| Crystal | Symmetry | System | Functional | Density of states within about 0.2 eV of the Fermi level [states/eV per atom] | Energy relative to the unstrained cell [meV/atom] | Mean in-plane stress, positive in tension [GPa] |
|---|---|---|---|---|---|---|
| TaWSe2Te2 | P3m1 | (0001) in-plane biaxial strain of +1%, no out-of-plane cell relaxation | r2SCAN+rVV10 | 0.479 | 2.776 | 1.825 |